Calculated properties

| compound | theory | remark | k_hop per path along the easiest direction (T = 25 °C) [s⁻¹] | k_hop per path along the easiest direction (T = 100 °C) [s⁻¹] | k_hop per path along the easiest direction (T = 250 °C) [s⁻¹] | k_hop per path along the easiest direction (T = 400 °C) [s⁻¹] |
|---|---|---|---|---|---|---|
| Ru/Cu(111) (single Ru adatom, 0.25 ML O) | transition-state theory on r²SCAN+rVV10 | not checked against measurements; the adatom is metastable, as it's lower once it enters or rearranges the surface; a lower route may have been missed; the added element's arrangement is assumed | 1.4e-09 | 3.5e-05 | 3.8 | 2400 |
| single Ru adatom on Ru(0001) with a 3:1 Ru:Bi mixed surface layer | transition-state theory on RPBE with PBEsol's prefactor | not checked against measurements; the clean slab's structure differs between functionals; the added element's arrangement is assumed | 1.3e-05 | 0.041 | 400 | 66000 |